First-principles data

Q: What does vdW-DF2 give for BaPdGa [P63/mmc]?
A: The incompressibility is 38 GPa.

Task: estimate the WC result for BaH2SSr [C2/m].
Answer: incompressibility 42 GPa

Q: What does MACE-MPA-0 (machine-learned potential) give for Mg2O3Zn [C2/c]?
A: The incompressibility is 157 GPa.

Q: What does DFT-r2SCAN give for As2BaLi2 [I4/mmm]?
A: The incompressibility is 41 GPa.

Q: What does MACE-MPA-0 (machine-learned potential) give for Cd2HgTe6Zn3 [P31m]?
A: The incompressibility is 39 GPa.

Q: What does MACE-MPA-0 (machine-learned potential) give for Ag4PdSn [C2/m]?
A: The incompressibility is 81 GPa.

Q: What does DFT-PBEsol give for ClLaO2Pb [P21/m]?
A: The incompressibility is 39 GPa.

Task: estimate the DFT-PBEsol result for B2Fe3 [P4/mbm].
Answer: incompressibility 258 GPa

Q: What does PET-MAD-S 1.6 (machine-learned potential) give for Ir4MgSc5 [P4/mmm]?
A: The incompressibility is 87 GPa.

Task: estimate the DFT-PBEsol result for Co3Pd [I4/mmm].
Answer: incompressibility 224 GPa

Task: estimate the DFT-PBEsol result for LiBaBi [P4/nmm].
Answer: incompressibility 30 GPa

Task: estimate the PET-OMAD-S (machine-learned potential) result for Cs2PdTe2 [Immm].
Answer: incompressibility 21 GPa

Q: What does DFT-PBEsol give for Ag4Al3Ca2Mg [P-4m2]?
A: The incompressibility is 60 GPa.

Q: What does rigid-ion Morse (force field) give for GeMg2O6Si [P21/c]?
A: The incompressibility is 230 GPa.

Task: estimate the DFT-PBEsol result for AuGa2LaPt [P4/nmm].
Answer: incompressibility 119 GPa

Q: What does PET-MAD-S 1.6 (machine-learned potential) give for BeSTeZn [Cm]?
A: The incompressibility is 63 GPa.